MgSc2GeO6 (space group No. 146) by vdW-DF-C09 => mean electron effective mass 0.80 electron masses
SrNa6F8 (space group R-3) by r²SCAN+D3(BJ) => mean electron effective mass 0.57 electron masses
SrCaAsCl (space group R3m) by r2SCAN => mean electron effective mass 0.47 electron masses
In2AlP2As (space group No. 156) by r2SCAN => mean electron effective mass 0.10 electron masses
RbAg2Cl3 (space group No. 71) by PBEsol => mean electron effective mass 0.34 electron masses
ordered CsSrP0.5As0.5 (space group No. 99) by PBEsol => mean electron effective mass 0.23 electron masses
LiScSe2 (space group R-3m) by mBEEF => mean electron effective mass 0.63 electron masses
CsLiPbF6 (space group No. 149) by PBEsol => mean electron effective mass 1.14 electron masses
FrScSe2 (space group P63/mmc) by SG4 => mean electron effective mass 0.50 electron masses
CdHg3F8 (space group Pm) by PBEsol+D3(BJ) => mean electron effective mass 0.25 electron masses
Cd3Mg4S6Se (space group No. 160) by r2SCAN => mean electron effective mass 0.23 electron masses
AuBiO4 (space group No. 82) by mBJ => mean electron effective mass 0.81 electron masses
Rb3VSe4 (space group No. 217) by LDA => mean electron effective mass 0.96 electron masses
Sr2Ca2AsS2Cl (space group No. 44) by r2SCAN (remark: doubtful) => mean electron effective mass 0.42 electron masses
ordered KAuI0.5Cl1.5 (space group No. 8) by PBEsol => mean electron effective mass 0.48 electron masses
MgBeGe2As3P (space group No. 1) by PBEsol (remark: doubtful) => mean electron effective mass 0.20 electron masses
ordered Mg0.8Cd0.2S (space group No. 119) by MN15-L => mean electron effective mass 0.31 electron masses
Ba3PtO4 (space group I4/mmm) by PBEsol => mean electron effective mass 0.47 electron masses
ordered Ba0.5Sr0.5TeO4 (space group No. 148) by HISS+SOC => mean electron effective mass 0.50 electron masses
Mg6ZnSe3Te4 (space group No. 160) by r²SCAN-L => mean electron effective mass 0.19 electron masses
SrBeSbH (space group No. 156) by r2SCAN => mean electron effective mass 0.47 electron masses
MgMn3STe3 (space group No. 38) by r2SCAN (remark: not the ground state; doubtful) => mean electron effective mass 1.74 electron masses
CuAl3Sb2Te2 (space group No. 115) by HISS (remark: doubtful) => mean electron effective mass 0.36 electron masses
YAlCO (space group No. 166) by r2SCAN => mean electron effective mass 0.39 electron masses